DFT (r2SCAN) predicts that Co substituting for Cu in WPd3Cu2 in P4/mmm (1 in 8) has a substitution energy of 0.33 eV. DFT (PBEsol) predicts that Sb_Ir in IrGe₄ in P3₁21, #152 (sublattice concentration 1/6) has a substitution energy of 3.24 eV.